r2SCAN meta-GGA run on trigonal SrYbZn2O2S2 (P3m1) finished: electrons per atom (filled shells, Yb 4f) = 13.8
r2SCAN + SOC run on orthorhombic Ba2AgSi3 (Fddd), p-type transport (remark: The undoped crystal's own electrons and holes change the coefficient by 10 μV/K or more up to 10¹⁹ per cm³ at 300 K, up to 10²⁰ at 600 K and up to 10²¹ at 900 K, and the second set's often at heavier doping and lower temperature too. Those values, of which some even have their sign reversed, hang on the gap, and on giving electrons and holes the same relaxation time. r2SCAN usually makes a gap too narrow) finished: highest power factor over relaxation time (900 K) = 13 ×10¹⁰ W/(m K² s)
r2SCAN meta-GGA run on rhombohedral NaCu6Se4 (R-3m) finished: width of hyperbolic range = 0.11 eV
r2SCAN + SOC run on tetragonal Cu4CoS4 (I-42m) finished: orbital moments (spins along [0 1 −0.48], Co) = 0.085 μB
r2SCAN meta-GGA run on LaMgAu2Zn (I-4m2), 197Au Mössbauer spectrum finished: quadrupole splitting (Au) = -1.83 mm/s, field gradient Vzz (Au) = -16.6 ×10²¹ V/m², field gradient's asymmetry (Au) = 0.48
r2SCAN+rVV10 run on rhombohedral Ba7LaRh3 (R3m) finished: net magnetic moment = 0.01 μB/atom
r2SCAN meta-GGA run on Mn2WAl (Fm-3m) finished: lowest plasmon = 18.17 eV
r2SCAN meta-GGA run on hexagonal Ta4AuC2P (P-6m2) finished: field gradient Vzz (P) = -0.18 ×10²¹ V/m²
r2SCAN+rVV10 run on Ba6PdPt2 (P-31m) finished: field gradient Vzz (Pt) = -1.35 ×10²¹ V/m², field gradient's asymmetry (Pt) = 0.00
r2SCAN+U run on orthorhombic potassium hypochromate (K3CrO4) (Fmm2) finished: rms displacement along one axis at 298 K (K) = 0.142 Å, rms displacement along one axis at 298 K (Cr) = 0.099 Å, rms displacement along one axis at 298 K (O) = 0.129 Å
r2SCAN meta-GGA run on KFeUS3 (Cmcm) finished: band centre from the Fermi level (filled shells, U 5f) = -1.06 eV, electrons per atom (filled shells, S 3p) = 4.7, band centre from the Fermi level (filled shells, S 3p) = -3.86 eV
r2SCAN meta-GGA run on orthorhombic Sr3Au2In9 (Immm), 197Au Mössbauer parameters finished: quadrupole splitting (Au) = -0.54 mm/s, field gradient Vzz (Au) = -5.03 ×10²¹ V/m², field gradient's asymmetry (Au) = 0.26
r2SCAN+rVV10 run on NiP2S6 (C2) finished: rms displacement at 298 K (Ni, a) = 0.080 Å, rms displacement at 298 K (Ni, b) = 0.083 Å, rms displacement at 298 K (Ni, c) = 0.104 Å, rms displacement at 298 K (P, a) = 0.085 Å, rms displacement at 298 K (P, b) = 0.088 Å, rms displacement at 298 K (P, c) = 0.108 Å
r2SCAN meta-GGA run on orthorhombic ScIrIn2 (Cmcm) finished: quadrupole coupling size (Ir) = 261 MHz, highest NQR line (Ir) = 145 MHz
r2SCAN + SOC run on orthorhombic CuInZrS3 (Cmcm) (remark: The undoped crystal's own electrons and holes change the coefficient by 10 μV/K or more up to 10¹⁸ per cm³ at 600 K and up to 10¹⁹ at 900 K, and the second set's often at heavier doping and lower temperature too. Those values hang on the gap, and on giving electrons and holes the same relaxation time. r2SCAN usually makes a gap too narrow. HSE06 gives these bands a gap of 1.14 eV) finished: undoped carriers of each sign (300 K) = 3.9e+13 per cm³
r2SCAN+rVV10 with HSE06 band edges run on orthorhombic BaTiO3 (100) grown on BiSe2 (100) finished: valence offset (film less substrate) = -2.60 eV, conduction offset (film less substrate) = 0.21 eV